DFT results

Crystal, System, Theory, Remark, Energy of the transition state with respect to the neutral dangling bond plus free NH3 [eV]
a Ge dangling bond (backed by three O) near the interface of GeO2 on Ge(001), "3.7 Å into the amorphous GeO2 from interface 2, total charge 0, reaction: Ge• + NH3 → Ge-NH2 + H", LC-ωPBE, one path at one site in one model; the bonds that change differ from those named; an end point may not be fully relaxed; not checked against measurements, 1.29